Computed values

Compound & System & Functional & Displacement of Ge from the lattice site [Å] \\
\hline
GaAs & Ge-on-Ga substitution, charge state +1 & r²SCAN & 0.00 \\
zinc-blende BP & Ge-on-P substitution, charge state -1 & r²SCAN & 0.00 \\
ZnO & Ge-on-Zn substitution, charge state +2 & r²SCAN & 0.01 \\
GaSb & Ge-on-Ga substitution, charge state +1 & r²SCAN & 0.01 \\
AlSb & Ge-on-Sb substitution, charge state -1 & r²SCAN & 0.00 \\
zinc-blende BAs & Ge-on-As substitution, charge state -1 & r²SCAN & 0.00 \\